Task: estimate the DFT (r2SCAN) result for HfGa3Al2 (Cmmm).
Answer: unscreened plasma energy of free electrons 5.77 eV, least unscreened plasma energy over polarisations 5.03 eV, lowest plasmon 15.36 eV, plasmonic quality −ε1/ε2 at 633 nm 0.32, sunlight absorbed by an opaque piece 29 % and daylight through a 10 nm film 13 %

Q: What does DFT (r2SCAN) give for Au1 Ca4 Cu1 (C2/c)?
A: The unscreened plasma energy of free electrons is 3.09 eV, the least unscreened plasma energy over polarisations is 2.88 eV, the lowest plasmon is 10.02 eV, the plasmonic quality −ε1/ε2 at 633 nm is 1.1, the sunlight absorbed by an opaque piece is 31 % and the daylight through a 10 nm film is 50 %.

Q: What does DFT (r2SCAN) give for CeCdSn2 (P4/mmm)?
A: The unscreened plasma energy of free electrons is 5.04 eV, the plasmonic quality −ε1/ε2 at 633 nm is 0.47, the sunlight absorbed by an opaque piece is 31 %, the daylight through a 10 nm film is 23 % and the mean interband ε2 from 800 to 2500 nm is 48.

Q: What does DFT (r2SCAN) give for Al1 Cu2 (Cmcm)?
A: The unscreened plasma energy of free electrons is 7.81 eV, the least unscreened plasma energy over polarisations is 7.23 eV, the lowest plasmon is 15.83 eV, the plasmonic quality −ε1/ε2 at 633 nm is 0.98, the sunlight absorbed by an opaque piece is 28 % and the daylight through a 10 nm film is 41 %.